| compound | space group | case | functional | remark | highest optical phonon frequency at Γ [cm⁻¹] |
|---|---|---|---|---|---|
| LiSSb | C2/m | under 3 GPa | DFT-PBEsol | without LO-TO splitting | 462 |
| Au$_2$Nb$_3$ | I4/mmm | +1.2% biaxial strain parallel to (001) | DFT (r2SCAN) | without LO-TO splitting | 245 |
| AlCuIrMg | F$\bar{4}$3m | - | hybrid DFT (HSE06) | without LO-TO splitting | 336 |
| CoSc3N | Pm-3m | - | DFT-PBEsol | without LO-TO splitting | 495 |
| BiMn$_2$ | P4/nmm | - | DFT (r2SCAN) | not the ground state; without LO-TO splitting | 178 |
| Al$_2$As$_3$In$_6$N$_5$ | Cm | - | DFT-PBEsol | without LO-TO splitting | 654 |
| O$_6$Pb$_3$Sn | R$\bar{3}$ | under 1.5 GPa | DFT (r2SCAN) | without LO-TO splitting | 682 |
| rhombohedral Ba$_2$BiO$_6$Sb | - | lattice fixed to that of Sr$_2$BiSbO$_6$ | hybrid DFT (HSE06) | without LO-TO splitting | 754 |
| AlCoNiTi | F$\bar{4}$3m | - | DFT-PBEsol | without LO-TO splitting | 339 |
| F$_6$Li$_2$NaZn | Fm$\bar{3}$m | - | DFT (r2SCAN) | without LO-TO splitting | 543 |
| GeSiC2 | P-6m2 | +1% uniaxial strain along [11-20], other dimensions held | rev-vdW-DF2 | without LO-TO splitting | 897 |
| BaRh2GeAs | I4mm | - | HISS+SOC | without LO-TO splitting | 276 |